{"formula": "monoclinic lithium tetrafluoroaurate", "sg": "C2/m, No. 12", "xc": "r²SCAN", "calculated direct band gap [eV]": 2.72}
{"formula": "monoclinic AlSeBr", "sg": "P2_1/c, No. 14", "xc": "HSE06", "calculated direct band gap [eV]": 4.61}
{"formula": "orthorhombic Rb2NiAs2", "sg": "Pnma, No. 62", "xc": "HSE06", "calculated direct band gap [eV]": 2.04}
{"formula": "rhombohedral RbAgBi2Se4", "sg": "R3m, No. 160", "xc": "HSE06", "calculated direct band gap [eV]": 0.99}